Calculated properties

[transition-state theory on optB88-vdW//r²SCAN+rVV10] amorphous HfO2 with 6.7 OH per 100 Å² of surface, reaction C2H5S* + H2O → EtSH + OH* at a full inhibitor layer of ethanethiol (bound by EtSH + OH* → C2H5S* + H2O; 3.3 per nm²), supercell area 1.19 nm², p_gas = 10 Pa (remark: r2SCAN+rVV10 missed its lab check on layers' densities and losses; one patch of a glass that a learned potential made; the reference surface relaxed to a lower form; the saddle may be that of another motion): log10 of the net rate per site in s⁻¹, ignoring competing reactions (150 °C) = -0.4, log10 of the net rate per site in s⁻¹, ignoring competing reactions (250 °C) = -0.3, log10 of the net rate per site in s⁻¹, ignoring competing reactions (350 °C) = -0.2, log10 of the net rate per site in s⁻¹, ignoring competing reactions (450 °C) = -0.2